tantalum nitride Ta₄N₅ (I4/m), F bound to the N vacancy, the lowest of the inequivalent N sites, F next to 4 Ta and 12 N by DFT-r2SCAN => shortest F-Ta interatomic distance 2.41 angstrom, shortest F-N interatomic distance 2.99 angstrom, distance from F to the nearest ideal N lattice site (vacant) 0.00 angstrom